Computed values

[rev-vdW-DF2] Ni(iPr-dad)2 adsorbed on Ni/Si-terminated NiSi(111), iPr-dad: 1,4-diisopropyl-1,4-diazabutadiene: ΔE_ZPE,ads = 0.03 eV, q_ads (Bader) = -0.85 e, change in work function due to adsorption of one adsorbate per 1.54 nm² = -1.43 eV, harmonic ν_max of the adsorbate = 3078 cm⁻¹